Computed values

chalcopyrite AgGaS2 (I-42d) was studied in GGA-PBEsol, where its electron effective mass equals 0.13 m_e.